{"compound": "gallium on the hafnium site near the interface of a-HfO₂ on a-InGa₃Zn₂O₈", "system": "5.8 Å into the amorphous HfO2 from interface 2, at a site bonded to 7 O", "method": "HISS", "remark": "one site in one model; a metastable level in HSE06; the glass itself may hold the carrier; includes a wider rearrangement of the stack; the same calculation in HSE06 missed its lab check", "(0/-1) charge transition level above the a-InGa₃Zn₂O₈ VBM [eV]": 0.71}
{"compound": "oxygen interstitial close to the amorphous Al₂O₃/amorphous InGa₃Zn₂O₈ interface", "system": "0.2 Å into the amorphous InGa3Zn2O8 from interface 1, bonded to 1 O at charge +2, bonded to 2 Ga + 2 Zn at charge -2", "method": "r²SCAN", "remark": "one site in one model; the glass itself may hold the carrier; the defect moves or rebonds away from this site; its depth differs with its charge; the same calculation in HSE06 missed its lab check", "(0/-2) charge transition level above the a-InGa₃Zn₂O₈ VBM [eV]": 0.81}